{"compound": "monoclinic SrGeNb2O8", "space_group": "C2/m, monoclinic", "system": "-3% isotropic strain within the (001) plane", "method": "HSE06 hybrid DFT", "cell length a [angstrom]": 8.613, "lattice parameter b [angstrom]": 5.602, "c lattice constant [angstrom]": 7.309, "theoretical density [g/cm3]": 4.465, "mean NN distance [angstrom]": 1.883, "shortest bond length from Ge to its first coordination sphere [angstrom]": 1.834}